DFT-r2SCAN gives a Ga atom (bonded to 4 O; 3.04 Å from the defect) at interstitial H (charge +1; as a hydroxyl; nearest metals Ga at 2.5 Å, Zn at 2.5 Å, Zn at 2.5 Å, Zn at 2.6 Å and Ga at 3.0 Å) in glassy InGaZnO4 (remark: such values missed their lab check; a learned potential made the glass) a quadrupole coupling C_Q of ⁷¹Ga of 20.5 MHz and a field-gradient asymmetry η of 0.34.